formula	symmetry	system	method	remark	result
GaN	P6₃mc, #186	wurtzite phase, under pure shear stress on the (0001) plane in the [11̄00] direction	HSE06 on r2SCAN geometries	the same calculation in r2SCAN missed its lab check	τ_ideal (est. at r2SCAN γ_peak) 21.9 GPa
TiSi₂	Fddd, #70	C54 cell with b < a < c, fully relaxed shear deformation in the (001)[010] slip system	DFT (PBEsol)	the same calculation in r2SCAN missed its lab check; in r2SCAN an instability sets in before the peak	theoretical shear strength at the first true-stress peak 21.5 GPa
AlN	P6₃mc, #186	wurtzite phase, under pure shear stress on the (0001) plane in the [11̄00] direction	RPBE	the same calculation in r2SCAN missed its lab check	theoretical shear strength at the first true-stress peak 19.6 GPa
Ru	P6₃/mmc, #194	pure shear stress on the (101̄0) plane in the [1̄21̄0] direction	DFT (PBEsol)	the same calculation in r2SCAN missed its lab check; in r2SCAN an instability sets in before the peak	theoretical shear strength at the first true-stress peak 24.6 GPa
WSi₂	I4/mmm, #139	C11b phase, sheared on the (110) plane in the [11̄1] direction at a fixed hydrostatic pressure of −2 GPa, remaining stresses relaxed, stress and strain measured from the hydrostatically loaded crystal	RPBE	not checked against measurements	theoretical shear strength at the first true-stress peak 25.4 GPa; engineering shear strain at peak shear stress 24.5 %
TiN	Fm3̄m, #225	pure shear stress on the (001) plane in the [110] direction	RPBE	the same calculation in r2SCAN missed its lab check	theoretical shear strength at the first true-stress peak 31.9 GPa
Rh	Fm3̄m, #225	(111)[112̄] shear superimposed on a constant hydrostatic tensile stress of 2 GPa, other stress components relaxed, stress and strain relative to the hydrostatic state	DFT (PBEsol)	not checked against measurements	theoretical shear strength at the first true-stress peak 13.5 GPa; engineering shear strain at peak shear stress 15.6 %
ZnO	P63mc	wurtzite structure, in shear on (11-22) along [11-2-3], other stresses relaxed	r2SCAN meta-GGA	this method missed its lab check	theoretical shear strength at the first true-stress peak 5.69 GPa; τ_ideal/G 0.118